Simulation summary

Formula  Space group  Case  Functional  Remark  Result
TaN  Fm-3m  randomly placed O atoms on N sites, 2.9 per 100 lattice sites, or 6% of the N sites  PBEsol  the perfect host distorts too  shortest O–O distance 2.62 Å; shortest O–N distance 2.60 Å; shortest O–Ta distance 2.04 Å; shortest N–N distance 2.77 Å; shortest N–Ta distance 2.06 Å; shortest Ta–Ta distance 2.68 Å
amorphous Al2O3 with 7.2 OH per nm²  -  (cyclopentadienyl)indium adsorbed, 1.11 nm² cell  ωB97M-V//r2SCAN+rVV10  not checked against measurements; one patch of a glass that a learned potential made; the adsorbed molecule has a nearly broken bond; the slab has a lower form  E_ads of the molecule (negative = bound) -1.01 eV
the reaction CH2CH* → C2H2* + H* on Si-terminated IrSi(011) (axes b < a < c)  -  -  harmonic transition-state theory on optB88-vdW//rev-vdW-DF2  the same calculation in rev-vdW-DF2 missed its lab check on barriers  log10 of the forward rate coefficient in s⁻¹ at 200 °C 1.7; log10 of the forward rate coefficient in s⁻¹ at 300 °C 3.7; log10 of the forward rate coefficient in s⁻¹ at 400 °C 5.1; log10 of the site-normalized backward rate constant in s⁻¹ at unit coverages, 300 °C 4.8
amorphous In-Ga-Zn oxide (In:Ga:Zn = 3:1:2)  -  O atom (neighbours Ga at 1.89 Å (which has 4 O), Ga at 1.90 Å (3 O), Zn at 2.05 Å (4 O), Zn at 2.37 Å (4 O); 2.36 Å from the defect) at an O vacancy (charge 0; the missing O was bonded to 1 In, 1 Ga and 2 Zn; nearest metals Ga at 1.7 Å, In at 1.9 Å, Zn at 2.4 Å, Zn at 2.9 Å and Zn at 2.9 Å)  LAK on r2SCAN geometries  such values missed their lab check; a learned potential made the glass; includes a lasting rearrangement of the glass  nuclear quadrupole coupling constant C_Q of ¹⁷O 3.49 MHz; EFG asymmetry parameter η 0.37
adsorbate-free Cu(100) surface  -  ordered monolayer of the thiol C6H6S (R-SH → RS* + ½ H2, R = phenyl), coverage 4.51 molecules nm⁻², 2 per surface cell  optB88-vdW on rev-vdW-DF2 geometries  not checked against measurements; noisy by about 0.05 eV  work function of the surface without the monolayer 4.83 eV
CH3NH2 adsorbed on Co/Si-terminated CoSi2(110)  -  -  r2SCAN+rVV10//rev-vdW-DF2  the same calculation in rev-vdW-DF2 missed its lab check  adsorption energy, with more negative values meaning stronger binding -1.33 eV; formation energy E_f with respect to gaseous CH4, NH3 and H2 -0.19 eV
gaseous Pd(acac)  -  name: (acetylacetonato)palladium  ωB97M-V//ωB97X-D3(BJ)  spin-contaminated  Pd 4d weight in the hole orbital created by vertical ionization 56 %; O 2p weight in the hole orbital created by vertical ionization 34 %; C 2p weight in the hole orbital created by vertical ionization 5 %; root-mean-square orbital radius r_rms of the electron removed by vertical ionization 1.7 Å
thermal ALD of CoAl on Al/Co-terminated CoAl(110) from Co(iPr-dad)2, then AlH(CH3)2  -  doses: 10 Pa for 2 s then 100 Pa for 10 s, with 5 s purges, iPr-dad: 1,4-diisopropyl-1,4-diazabutadiene  a mean-field microkinetic model on r2SCAN+rVV10//rev-vdW-DF2 (worse than guessing on published processes)  this model missed its lab check; the model has no sink for the precursor's carbon, so any that stays limits growth; the slab's lower magnetic state isn't used; the cycles deposit an excess of the co-reactant's metal, with solid C favoured; the co-reactant alone keeps depositing its own metal  net Al deposition per ALD cycle at 300 °C 70 atoms/nm²; net Co deposition per ALD cycle at 300 °C 0.00 atoms/nm²; net Al deposition per ALD cycle at 400 °C 3900 atoms/nm²; net Co deposition per ALD cycle at 400 °C 0.00 atoms/nm²
InGaZnO4 with an amorphous structure  -  Zn atom (bonded to 4 O; 3.52 Å from the defect) at an O vacancy holding one H (charge +1; as H on metal; the missing O was bonded to 1 In, 1 Ga and 1 Zn; nearest metals Ga at 2.0 Å, Zn at 2.0 Å, In at 2.5 Å, Zn at 3.2 Å and In at 3.4 Å)  r2SCAN  such values missed their lab check; a learned potential made the glass  C_Q(⁶⁷Zn) 26.3 MHz; EFG asymmetry parameter η 0.53
Si(001)-(2×1)-Cl surface  -  reaction SiH4(g) + Cl* → H* + SiH3Cl(g) (exchange with a surface group; the two bonds swap partners) at a surface Ge atom next to Si, 2.36 nm² supercell  rev-vdW-DF2//r2SCAN+rVV10  not checked against measurements; other bonds change too  energy barrier measured from the adsorbed state 1.27 eV; ETS − E(separated reactants) 1.14 eV; reverse barrier from the adsorbed products 1.21 eV
W(110) (clean surface)  -  MoCl5 adsorbed on a full inhibitor layer of HCOOH (bound by HCOOH → CHO2* + ½ H2; 7.4 per nm²), less one molecule per cell,, surface cell area 1.48 nm²  r2SCAN+rVV10  -  closest Cl···W contact, Cl of the molecule to W of the surface 2.46 Å; height of the precursor Mo atom above the topmost heavy atom of the undisturbed layer 2.5 Å; net QTAIM (Bader) charge of the adsorbed species -0.76 e
hydroxylated ZnO (wurtzite) (0001), 5.6 bridging OH/nm^2  -  reaction O-ZnEt* + O3 → O-Zn(OOOEt)* (oxidant's insertion; following O-H* + ZnEt2 → O-ZnEt* + C2H6; the grafted Zn is bonded to one O and one OH of the surface), 1.08 nm² supercell  transition-state theory on r2SCAN+rVV10  not checked against measurements; an electron probably moves on adsorption; its electronic state is in doubt; one determinant describes ozone poorly; the polar slab has an unscreened field; the surface has already gained unpaired spins  common logarithm of the rate constant in s⁻¹ for the adsorbed reactant to cross the barrier at 100 °C 8.2; common logarithm of the rate constant in s⁻¹ for the adsorbed reactant to cross the barrier at 200 °C 9.3; common logarithm of the rate constant in s⁻¹ for the adsorbed reactant to cross the barrier at 300 °C 10.1; common logarithm of the rate constant in s⁻¹ for the adsorbed reactant to cross the barrier at 400 °C 10.6
bare Co(0001)  -  surface Co atom (bonded to 9 Co, and to N of the adsorbate; 0.2 Å above the adsorbate-free surface's top heavy atom) beside reacted N2O (split into N2 (on Co) and O (on Co)), coverage 1.19 per nm²  RPBE ΔSCF on r2SCAN+rVV10 geometries  other products may be lower; about the mean of a spin-split line  XPS chemical shift of Co 2p3/2 from the substrate component -0.05 eV
amorphous In-Ga-Zn oxide (In:Ga:Zn = 2:1:2)  -  O atom (bonded to 2 In and 1 Ga; to 2 In, 1 Ga and 1 Zn without the defect; 2.97 Å from the defect) at interstitial H (charge -1; as H on metal; nearest metals Ga at 1.7 Å, In at 1.9 Å, In at 3.0 Å, Ga at 3.0 Å and In at 3.2 Å)  r2SCAN  such values missed their lab check; a learned potential made the glass; usually not the lowest form at this charge  nuclear quadrupole coupling constant C_Q of ¹⁷O 2.46 MHz; EFG asymmetry parameter η 0.23
scandium trialuminide  #221  argon trapped by the scandium vacancy, Ar adjacent to 12 Al  r2SCAN+rVV10 on rescaled r2SCAN geometries  not checked against measurements; the small cell strains the interstitial, raising its energy  Eb of interstitial Ar to the vacancy (no ZPE, Eb > 0 for attraction) 4.04 eV; Eb(Ar–vacancy) for interstitial Ar (positive = bound, incl. r²SCAN ZPE) 4.03 eV
single Cl atom inserted into amorphous TaN  -  in one cell, at the highest saddle of the easiest endless path, with nearby atoms Ta 2.36, Ta 2.38, N 2.44, Ta 2.44, N 2.50, N 2.57, N 2.64, N 2.68, Ta 2.69 Å away, without zero-point energy  r2SCAN  not checked against measurements; the glass itself settled at a saddle, which makes this unsure; for H in metallic glasses such barriers are mostly above the measured ones; a learned potential made the glass  permeability activation energy EΦ per atom referenced to Cl2(g) 3.76 eV